DFT results

Task: estimate the HISS result for La$_{6}$PSb$_{5}$ in C2/m.
Answer: N(E) within ~0.4 eV of E$_{F}$ 0.084 states/eV per atom